First-principles data

Ga3AlP2As2 in Fmm2, +0.5% biaxial strain in the (100) plane / PET-MAD-S 1.6+D3(BJ) (machine-learned potential) / mean atomic volume: 21.4 A^3/atom
Ba2TcO4 in I4/mmm, cell parameters taken from Sr2TcO4 / PBEsol / calculated electronic band gap: 0.00 eV
Mg2Zn5S7 in R3m / r2SCAN / calculated direct gap Eg,dir: 2.865 eV
CsLi2Br3 in P-4m2 / LDA / Debye temperature derived from elastic moduli: 173.2 K